Computed values

rhombohedral TaIr3O8 [R-3, rhombohedral] / r2SCAN+SOC / density of states within about 0.4 eV of the Fermi energy 0.378 states/eV per atom
monoclinic Ti4CoS8 [C2/m, monoclinic] / HSE / density of states within about 0.4 eV of the Fermi energy 0.218 states/eV per atom / spin polarization P close to the Fermi level -34.25 % / largest single-site spin moment (m_max) 1.963 μB
Ir4Pt6Ni2CuAu3 [P1], at 3 GPa / BEEF-vdW / density of states within about 0.4 eV of the Fermi energy 1.224 states/eV per atom
orthorhombic MnFeSn [Pnma, orthorhombic] / HSE / density of states within about 0.4 eV of the Fermi energy 0.273 states/eV per atom / spin polarization P close to the Fermi level -11.59 % / largest single-site spin moment (m_max) 4.108 μB
Zr4HfCrN6 [C2/m] / AM05 / density of states within about 0.4 eV of the Fermi energy 0.344 states/eV per atom / spin polarization P close to the Fermi level -9.13 % / largest single-site spin moment (m_max) 1.396 μB
hexagonal UFe6Ge6 [P6/mmm, hexagonal] / PBEsol+SOC / density of states within about 0.4 eV of the Fermi energy 1.296 states/eV per atom / largest single-site spin moment (m_max) 1.394 μB / largest orbital moment magnitude on any atom 0.435 μB
orthorhombic MnFePtCo [Imm2, orthorhombic], -3.6% strain along the [100] axis, no transverse cell relaxation / BEEF-vdW / density of states within about 0.4 eV of the Fermi energy 1.237 states/eV per atom / largest single-site spin moment (m_max) 2.537 μB
La2FeO4 [Fmmm] / GGA-PBEsol (remark: doubtful: it relaxed to a cell whose proportions differ from the given one's by over 8%) / density of states within about 0.4 eV of the Fermi energy 0.338 states/eV per atom / spin polarization P close to the Fermi level -51.65 % / largest single-site spin moment (m_max) 2.474 μB
orthorhombic ZrNiRh2 [Pmmm, orthorhombic] / r²SCAN / density of states within about 0.4 eV of the Fermi energy 0.923 states/eV per atom
tetragonal TaVCo [P4/nbm, tetragonal] / r2SCAN+rVV10 / density of states within about 0.4 eV of the Fermi energy 1.008 states/eV per atom
BaNbP2O8 [P-3m1], +3.38% shear strain between [0001] and [1-100] / DFT-LDA (remark: doubtful: a missing or small moment may come from starting with too little spin, or none) / density of states within about 0.4 eV of the Fermi energy 0.366 states/eV per atom
orthorhombic TaPt6Pb [Amm2, orthorhombic], (100)-plane biaxial strain: -1% / HSE12 / density of states within about 0.4 eV of the Fermi energy 0.325 states/eV per atom
hexagonal ZrCo6Ge4Si2 [P-6m2, hexagonal], (0001)-plane biaxial strain: +3% / SCAN / density of states within about 0.4 eV of the Fermi energy 0.527 states/eV per atom
trigonal Ru6Al4CuNi [P3m1, trigonal] / HSE / density of states within about 0.4 eV of the Fermi energy 0.519 states/eV per atom
monoclinic Cr3PtAu4 [P2/m, monoclinic], [100] axis strained uniaxially by -1.2% / r²SCAN / density of states within about 0.4 eV of the Fermi energy 0.523 states/eV per atom / largest single-site spin moment (m_max) 3.814 μB / E_strain 1.988 meV per atom / uniaxial tensile stress (negative in compression) -2.777 GPa
monoclinic FeCo3Si2 [Cm, monoclinic], ordered, space group Cm, 38% unlike pairs / GGA-PBEsol / density of states within about 0.4 eV of the Fermi energy 0.858 states/eV per atom / spin polarization P close to the Fermi level -29.32 % / largest single-site spin moment (m_max) 2.553 μB / total energy with respect to the C2/m configuration with 47% unlike-atom pairs 8.618 meV per atom
tetragonal FeIr2Zn [P4/mmm, tetragonal], (001)-plane biaxial strain: +3% / WC / density of states within about 0.4 eV of the Fermi energy 0.826 states/eV per atom / largest single-site spin moment (m_max) 2.608 μB
tetragonal BaAg2CuF8 [I-4, tetragonal], pressure: 10 GPa / r²SCAN / density of states within about 0.4 eV of the Fermi energy 0.247 states/eV per atom / spin polarization P close to the Fermi level 18.88 % / largest single-site spin moment (m_max) 0.704 μB
orthorhombic Sr4In2Au6Sn3Ge5 [Fmm2, orthorhombic] / HSE / density of states within about 0.4 eV of the Fermi energy 0.234 states/eV per atom
rhombohedral Sb5Ga2P6As [R3m, rhombohedral], in the In5Ga2P6As lattice / r²SCAN / density of states within about 0.4 eV of the Fermi energy 0.350 states/eV per atom
trigonal Sn9Si7 [P3m1, trigonal] / LAK / density of states within about 0.4 eV of the Fermi energy 0.126 states/eV per atom
tetragonal Pb2HfNbO6 [P4/mmm, tetragonal], ordered, space group P4/mmm, 33% unlike pairs / HSE / density of states within about 0.4 eV of the Fermi energy 0.306 states/eV per atom
rhombohedral Y2Zn17 [R-3m, rhombohedral], (0001)-plane biaxial strain: +1.2% / DFT-LDA / density of states within about 0.4 eV of the Fermi energy 0.219 states/eV per atom / E_strain 3.357 meV per atom / average in-plane stress (tensile positive) 3.271 GPa
CoPd2NiSi4 [Pm], -3% biaxial strain in the (001) plane, other dimensions held / GGA-PBEsol / density of states within about 0.4 eV of the Fermi energy 0.265 states/eV per atom / E_strain 34.73 meV per atom / average in-plane stress (tensile positive) -15.15 GPa
orthorhombic TaNb2WS8 [Imm2, orthorhombic] / DFT-LDA / density of states within about 0.4 eV of the Fermi energy 0.592 states/eV per atom
rhombohedral Cr2Ti3Hf2N7 [R3m, rhombohedral] / r²SCAN / density of states within about 0.4 eV of the Fermi energy 0.303 states/eV per atom / spin polarization P close to the Fermi level -20.83 % / largest single-site spin moment (m_max) 2.407 μB
tetragonal La3Ni2S6 [I4/mmm, tetragonal], (001)-plane biaxial strain: +2.4% / rMS-RPBEl / density of states within about 0.4 eV of the Fermi energy 0.462 states/eV per atom
monoclinic V3ZrS3Se5 [Cm, monoclinic] / rev-vdW-DF2 / density of states within about 0.4 eV of the Fermi energy 0.682 states/eV per atom / spin polarization P close to the Fermi level 36.10 % / largest single-site spin moment (m_max) 1.018 μB
tetragonal MnFe2PtNi2 [P4mm, tetragonal], (001)-plane biaxial strain: -1% / r²SCAN (remark: doubtful) / density of states within about 0.4 eV of the Fermi energy 0.586 states/eV per atom / largest single-site spin moment (m_max) 3.683 μB
orthorhombic CsNpAgS3 [Cmcm, orthorhombic], (001)-plane biaxial strain: +2.4% / GGA-PBEsol / density of states within about 0.4 eV of the Fermi energy 1.000 states/eV per atom / spin polarization P close to the Fermi level 100 % / largest single-site spin moment (m_max) 2.987 μB / E_strain 6.753 meV per atom / average in-plane stress (tensile positive) 1.637 GPa
tetragonal ZrFe4Al8 [I4/mmm, tetragonal], pressure: 5 GPa / GGA-PBEsol / density of states within about 0.4 eV of the Fermi energy 0.540 states/eV per atom / spin polarization P close to the Fermi level -13.72 % / G_H 107.9 GPa / E_VRH 266.1 GPa / elastic stiffness coefficient c11 347.2 GPa / elastic stiffness coefficient c12 78.36 GPa
monoclinic Rh4NiAgAl6 [C2/m, monoclinic] / SOGGA11 / density of states within about 0.4 eV of the Fermi energy 0.418 states/eV per atom